First-principles data

Crystal & Space group & Case & Method & Calculated band gap [eV] & observed \\
\hline
Cu2InSn4 & R-3m & biaxial ε_∥ = -1%, (11-20) plane & HSE12 & 0.00 & - \\
sphalerite (SZn) & - & biaxial ε_∥ = +2%, (110) plane & evGW0@r2SCAN & 3.50 & unstrained SZn (sphalerite, F-43m): band gap = 3.6 eV \\